DFT results

DFT (r2SCAN) gives an Au(Hf) center in monoclinic hafnium oxide (total magnetization (μB): 0 for q = +1, 1 for q = 0, metastable minimum for q = 0) (remark: one charge is never the lowest (negative U)) a mass-weighted displacement ΔQ between the charge states (+1/0) of 2.16 amu^½ Å and a largest displacement of an atom between the charge states (+1/0) of 0.24 Å. hybrid DFT (HSE06) predicts that a Cr(Si) center in quartz (silica) in No. 154 (overall spin moment 2 μB when the defect charge is 0, 3 μB when it is -1) has a mass-weighted displacement ΔQ between the charge states (0/-1) of 3.91 amu^½ Å and a largest displacement of an atom between the charge states (0/-1) of 0.36 Å. DFT (r2SCAN) gives interstitial vanadium in zinc-blende Si0.5Ge0.5 (alloy with ordered site occupancy, spin-only moment 2 μ_B at charge state +1, 1 μ_B at charge state 0, higher-energy metastable configuration at charge state +1) (remark: the spin is unsure) a mass-weighted displacement ΔQ between the charge states (+1/0) of 1.53 amu^½ Å and a largest displacement of an atom between the charge states (+1/0) of 0.08 Å. HISS gives a Se(O) center in InGaZnO4 (IGZO) in No. 10 (cation-ordered structure, O site coordinated by 1 Ga + 3 In (mean distance 2.15 Å), total magnetic moment 0 μB for q = +4 and 1 μB for q = +3) (remark: it has rearranged away from the named sites; one charge is never the lowest (negative U); an unsure charge correction) a mass-weighted displacement ΔQ between the charge states (+4/+3) of 4.69 amu^½ Å and a largest displacement of an atom between the charge states (+4/+3) of 0.34 Å.